DFT results

- W (110), bare, bis(tert-butylimido)bis(dimethylamido)molybdenum adsorbed on a full inhibitor layer of acetic acid (bound by AcOH → C2H3O2* + ½ H2; 7.4 per nm²), less one molecule per cell,, surface cell area 1.48 nm², p = 10 Pa: transition-state theory on rev-vdW-DF2//r2SCAN+rVV10 (remark: not checked against measurements; with estimated vibrations) log₁₀ of the equilibrium fractional surface coverage of the undissociated molecule at 250 °C, reactions excluded -11.8
- amorphous SiO2 with 4.1 OH per nm², MoCl5 adsorbed on a full inhibitor layer of 1,3-dimethylimidazol-2-ylidene (bound by IMe + H* → C5H9N2*; 0.7 per nm²), 1.45 nm² cell, gas at 10 Pa: transition-state theory on rev-vdW-DF2//r2SCAN+rVV10 (remark: not checked against measurements; one patch of a glass that a learned potential made; the slab has a lower form; with estimated vibrations) log₁₀ of the equilibrium fractional surface coverage of the undissociated molecule at 400 °C, reactions excluded -0.1
- Mo (110), bare, MoO2Br2 adsorbed on a full inhibitor layer of aniline (bound by aniline → C6H6N* + ½ H2; 2.6 per nm²), less one molecule per cell,, surface cell area 1.54 nm², p = 10 Pa: transition-state theory on r2SCAN+rVV10 (remark: not checked against measurements; with estimated vibrations) log₁₀ of the equilibrium fractional surface coverage of the undissociated molecule at 400 °C, reactions excluded 0.0
- bare TiN(100), benzenethiol adsorbed, 1.16 nm² cell, gas at 10 Pa: transition-state theory on optB88-vdW//r2SCAN+rVV10 (remark: not checked against measurements) log₁₀ of the equilibrium fractional surface coverage of the undissociated molecule at 250 °C, reactions excluded -2.6
- Cu2O(100) surface bearing 5.6 bridging OH groups per nm², representing the native oxide of copper, tetrakis(ethylmethylamido)hafnium adsorbed, surface cell area 1.43 nm², p = 10 Pa: transition-state theory on HSE06-D3(BJ)//r2SCAN+rVV10 (remark: not checked against measurements) log₁₀ of the equilibrium fractional surface coverage of the undissociated molecule at 250 °C, reactions excluded -2.9
- Ru (0001), bare, MoCl5 adsorbed on a full inhibitor layer of butylphosphonic acid (bound by BuPO3H2 → PC4H10O3* + ½ H2; 5.7 per nm²), surface cell area 1.57 nm², p = 10 Pa: transition-state theory on r2SCAN+rVV10 (remark: not checked against measurements; each molecule is taken to wait as the bound ion; the adsorbed precursor is ionized, so this holds only at about one per cell; the reference layer relaxed to a lower form; with estimated vibrations) log₁₀ of the equilibrium fractional surface coverage of the undissociated molecule at 400 °C, reactions excluded -0.2
- amorphous Al2O3 with 7.2 OH per nm², MoCl5 adsorbed on a full inhibitor layer of (dimethylamino)trimethylsilane (bound by SiMe3(NMe2) + H* → SiC3H9* + C2H7N; 2.7 per nm²), 1.11 nm² cell, gas at 10 Pa: transition-state theory on HSE06-D3(BJ)//r2SCAN+rVV10 (remark: not checked against measurements; one patch of a glass that a learned potential made; the slab has a lower form; with estimated vibrations) log₁₀ of the equilibrium fractional surface coverage of the undissociated molecule at 400 °C, reactions excluded -7.3
- amorphous Si3N4 with 4.3 NH2 and 4.3 NH per nm², bis(tert-butylimido)bis(dimethylamido)molybdenum adsorbed, 2.33 nm² cell, gas at 10 Pa: transition-state theory on HSE06-D3(BJ)//r2SCAN+rVV10 (remark: not checked against measurements; one patch of a glass that a learned potential made; the slab has a lower form) log₁₀ of the equilibrium fractional surface coverage of the undissociated molecule at 250 °C, reactions excluded -4.2
- amorphous Ta2O5 film surface with an areal OH density of 4.7/nm², ethanol adsorbed, surface cell area 1.27 nm², p = 10 Pa: transition-state theory on rev-vdW-DF2//r2SCAN+rVV10 (remark: not checked against measurements; one patch of a glass that a learned potential made; the slab has a lower form) log₁₀ of the equilibrium fractional surface coverage of the undissociated molecule at 250 °C, reactions excluded -3.6
- bare Co(0001), tricarbonyl(trimethylenemethane)ruthenium adsorbed on a full inhibitor layer of acetic acid (bound by AcOH → C2H3O2* + ½ H2; 6.8 per nm²), 1.47 nm² cell, gas at 10 Pa: transition-state theory on optB88-vdW//r2SCAN+rVV10 (remark: not checked against measurements; with estimated vibrations) log₁₀ of the equilibrium fractional surface coverage of the undissociated molecule at 250 °C, reactions excluded -8.9
- amorphous WO3 with 4.1 OH/nm² (model of the native oxide on W), tricarbonyl(trimethylenemethane)ruthenium adsorbed on a full inhibitor layer of trimethoxy(propyl)silane (bound by Si(nPr)(OMe)3 + H* → SiC5H13O2* + CH4O; 2.0 per nm²), surface cell area 1.46 nm², p = 10 Pa: transition-state theory on rev-vdW-DF2//r2SCAN+rVV10 (remark: not checked against measurements; one patch of a glass that a learned potential made; with estimated vibrations) log₁₀ of the equilibrium fractional surface coverage of the undissociated molecule at 250 °C, reactions excluded -9.8
- hydroxyl-covered wurtzite ZnO(0001) (bridging OH coverage 5.6 nm⁻²), MoO2Cl2 adsorbed, surface cell area 1.08 nm², p = 10 Pa: transition-state theory on r2SCAN+rVV10 (remark: not checked against measurements; includes a rearrangement of the surface; the polar slab has an unscreened field) log₁₀ of the equilibrium fractional surface coverage of the undissociated molecule at 250 °C, reactions excluded 0.0
- Cu (111), bare, methanesulfonic acid adsorbed, surface cell area 0.88 nm², p = 10 Pa: transition-state theory on r2SCAN+rVV10 log₁₀ of the equilibrium fractional surface coverage of the undissociated molecule at 250 °C, reactions excluded -6.0
- H-terminated Si0.5Ge0.5(100)-(2×1) (one H per dimer atom), BCl3 adsorbed, surface cell area 1.22 nm², p = 10 Pa: transition-state theory on optB88-vdW//r2SCAN+rVV10 (remark: not checked against measurements; one random arrangement of the alloy) log₁₀ of the equilibrium fractional surface coverage of the undissociated molecule at 250 °C, reactions excluded -8.4
- AlN(0001) fully covered by NH2 and NH3 in a 3:1 ratio, one per top Al site, (1,3-cyclohexadiene)(p-cymene)ruthenium adsorbed, surface cell area 1.00 nm², p = 10 Pa: transition-state theory on r2SCAN+rVV10 (remark: not checked against measurements; crowded by its periodic images; the polar slab has an unscreened field) log₁₀ of the equilibrium fractional surface coverage of the undissociated molecule at 250 °C, reactions excluded -6.3
- hydroxylated m-ZrO2(-111) with 4.5 bridging OH/nm², HfCl4 adsorbed on a full inhibitor layer of butanethiol (bound by BuSH + OH* → C4H9S* + H2O; 3.0 per nm²), less one molecule per cell,, surface cell area 1.33 nm², p = 10 Pa: transition-state theory on ωB97M-V//r2SCAN+rVV10 (remark: not checked against measurements; with estimated vibrations) log₁₀ of the equilibrium fractional surface coverage of the undissociated molecule at 250 °C, reactions excluded 0.0